{"formula": "amorphous InGaZnO₄ with 6.9 OH groups/nm²", "case": "Si atom (in C3H9Si; bonded to 3 C, and to O of the surface) of reacted SiMe3Cl (split into C3H9Si (on O) and Cl (on In)), adsorbed at an areal density of 0.86/nm²", "xc": "r2SCAN+rVV10", "remark": "one small patch, and a learned potential made the glass; the surface is metastable, as it has a lower form; other products may be lower", "shortest bond length Si-C [Å]": 1.85, "longest bond length Si-C [Å]": 1.86, "bond length Si-O (to the surface) [Å]": 1.70, "height above the adsorbate-free surface's top heavy atom [Å]": 1.7}
{"formula": "amorphous SiO₂ with 4.1 OH/nm²", "case": "reaction O-H* + O-Hf(OH)3* → (O)2Hf(OH)2* + H2O (condensation; following O-H* + HfCl4 → O-HfCl3* + HCl and then O-HfCl3* + H2O → O-HfCl2(OH)* + HCl and then O-HfCl2(OH)* + H2O → O-HfCl(OH)2* + HCl and then O-HfCl(OH)2* + H2O → O-Hf(OH)3* + HCl; the grafted Hf is bonded to one O and one OH of the surface), in-plane supercell area 1.45 nm²", "xc": "transition-state theory on rev-vdW-DF2//r2SCAN+rVV10", "remark": "not checked against measurements; may be largely strain; one patch of a glass that a learned potential made; the products lie above the transition state", "log10 of the rate constant of crossing the barrier in s⁻¹ (100 °C)": 6.8, "log10 of the rate constant of crossing the barrier in s⁻¹ (200 °C)": 7.9, "log10 of the rate constant of crossing the barrier in s⁻¹ (300 °C)": 8.6, "log10 of the rate constant of crossing the barrier in s⁻¹ (400 °C)": 9.1}
{"formula": "a-In–Ga–Zn–O with cation ratio In:Ga:Zn = 3:2:1", "case": "O atom (neighbours Ga at 1.81 Å (which has 4 O), In at 2.15 Å (6 O), In at 2.16 Å (4 O); 2.86 Å from the defect) at an O vacancy holding one H (charge -1; as H on metal; the missing O was bonded to 2 In, 1 Ga and 1 Zn; nearest metals Ga at 2.1 Å, In at 2.1 Å, Zn at 2.4 Å, In at 2.5 Å and In at 3.6 Å)", "xc": "HSE06 on r2SCAN geometries", "remark": "such values missed their lab check; a learned potential made the glass; metals trap two of the electrons, and in HSE06 such forms are almost never as stable as charge +1; includes a lasting rearrangement of the glass", "quadrupole coupling C_Q of ¹⁷O [MHz]": 5.21, "field-gradient asymmetry η": 0.33}
{"formula": "bare amorphous HfO₂ substrate", "case": "tetrakis(ethylmethylamido)hafnium adsorbed, in-plane cell area 1.19 nm²", "xc": "optB88-vdW//r2SCAN+rVV10", "remark": "not checked against measurements; crowded by its periodic images; one patch of a glass that a learned potential made; the adsorbed molecule has a nearly broken bond", "molecular adsorption energy (negative if bound) [eV]": -3.57}
{"formula": "surface reaction CCCHO_ads → HCO_ads + C2_ads over Mo(110)", "xc": "harmonic transition-state theory on optB88-vdW//rev-vdW-DF2", "remark": "the same calculation in rev-vdW-DF2 missed its lab check on barriers", "log10 of the forward rate constant in s⁻¹ (200 °C)": 4.9, "log10 of the forward rate constant in s⁻¹ (300 °C)": 6.4, "log10 of the forward rate constant in s⁻¹ (400 °C)": 7.5, "log10 of the backward rate constant in s⁻¹ (300 °C, per site at unit coverages)": 1.4}
{"formula": "surface reaction RuO₃(OH)_ads → RuO₃_ads + OH_ads over Ru(101̄1)", "xc": "harmonic transition-state theory on rev-vdW-DF2", "remark": "this method missed its lab check on barriers; a bond is so stretched that an adsorbate may be little more than its pieces", "log10 of the forward rate constant in s⁻¹ (200 °C)": 9.2, "log10 of the forward rate constant in s⁻¹ (300 °C)": 10.0, "log10 of the forward rate constant in s⁻¹ (400 °C)": 10.6}
{"formula": "silicon", "case": "substitutional Zn complexed with substitutional Zn (Zn_Si–Zn_Si), charge -1, spin 1/2, about C2h symmetry, nucleus: Si with 4 Si at 2.35 to 2.36 Å, 3.81 Å from the atom with the most spin, mean of 4 alike", "xc": "DFT-HSE06", "remark": "probably depends on the cell's size; the isotropic part lacks core polarization", "principal ²⁹Si hyperfine value (smallest in size) [MHz]": -2.32, "principal ²⁹Si hyperfine value (middle in size) [MHz]": -2.53, "principal ²⁹Si hyperfine value (largest in size) [MHz]": -10.2}
{"formula": "CH₃CHO/CoSi₂(111) (Si-terminated)", "xc": "rev-vdW-DF2", "zero-point energy change on adsorption [eV]": 0.07, "net Bader charge on the adsorbate [e]": -1.26, "work function change on adsorption (one adsorbate per 1.12 nm²) [eV]": -0.45, "highest harmonic wavenumber of the adsorbate [cm-1]": 3008}
{"formula": "β-silicon nitride", "sg": "No. 176", "case": "C at the N position complexed with a missing N atom (C_N–v_N), most favourable atomic arrangement for each defect charge", "xc": "DD-r2SCAN", "remark": "not checked against measurements", "relaxation volume (charge 0) [Å³]": 0.7, "slope of the formation energy with tensile biaxial strain in the (001) plane (charge 0) [meV/%]": 6, "slope of the formation energy with tensile strain under uniaxial stress along [100] (charge 0, minimum over orientations) [meV/%]": 0, "slope of the formation energy with tensile strain under uniaxial stress along [100] (charge 0, maximum over orientations) [meV/%]": 5}
{"formula": "gas-phase reaction TaI5 + HF → TaFI4 + HI", "xc": "r2SCAN-D4//PBE0-D3(BJ)", "remark": "not checked against measurements; the barrier from the reactants' complex may be much higher", "activation enthalpy at 298 K (one step, from separated reactants) [kJ/mol]": -8.8}